{"formula": "AgNO3", "sg": "R-3c", "case": "on the lattice of NaNO3", "xc": "MACE-MPA-0 (machine-learned potential)", "C44 [GPa]": 10.39}
{"formula": "monoclinic Ge1 N2 O1 Si1", "sg": "#9", "case": "+1.5% (001) biaxial strain, out-of-plane dimension fixed", "xc": "PBEsol", "mean nearest-neighbor separation [Å]": 1.705, "distance from oxygen to the closest atom in its first coordination shell [Å]": 1.635, "longest O bond length in the first coordination shell [Å]": 1.777}
{"formula": "Cu2ScAlO4", "sg": "P-3m1", "xc": "r²SCAN+rVV10", "calculated direct band gap [eV]": 2.413}
{"formula": "orthorhombic Mo2 W5", "sg": "#69", "case": "+2.25% (100) biaxial strain, out-of-plane dimension fixed", "xc": "PBE", "mean nearest-neighbor separation [Å]": 2.791, "distance from tungsten to the closest atom in its first coordination shell [Å]": 2.791, "longest W bond length in the first coordination shell [Å]": 2.799}
{"formula": "Lu2Te3", "sg": "R-3c", "xc": "TPSS", "remark": "doubtful: the result may have an error that comes from the set-up or the analysis", "V/N [Å³ per atom]": 30.8}
{"formula": "hexagonal Hf1 N2 W1", "sg": "#187", "case": "applied [0001]–[11-20] shear of +6.75%", "xc": "PBEsol", "calculated E_gap [eV]": 0.00}
{"formula": "K2Mn2O3F2", "sg": "C2/m", "xc": "PBE+U", "formation energy per atom [eV/atom]": -2.22}
{"formula": "monoclinic titanium orthosilicate", "sg": "#14", "xc": "PBE", "V/N [Å³ per atom]": 9.3}
{"formula": "CoCl2", "case": "sheet, +2.4% biaxial strain in its plane", "xc": "PBE", "mean nearest-neighbor separation [Å]": 2.462, "out-of-plane distance between the outermost atoms [Å]": 2.575, "distance from cobalt to the closest atom in its first coordination shell [Å]": 2.462, "longest Co bond length in the first coordination shell [Å]": 2.462}
{"formula": "tetragonal O6 Pb2 Sb1 Ta1", "sg": "#123", "case": "P = 8 GPa", "xc": "PBEsol", "electronic density of states near the Fermi level (within about 0.2 eV) [states/eV per atom]": 0.207}
{"formula": "monoclinic Mn1 Te2 Zn1", "sg": "#8", "xc": "PBE", "V/N [Å³ per atom]": 30.0}
{"formula": "rhombohedral ordered Hf0.5Ti0.5C", "sg": "#166", "case": "(0001) biaxial strain, ε = -0.75%", "xc": "r2SCAN", "V/N [Å³ per atom]": 11.2}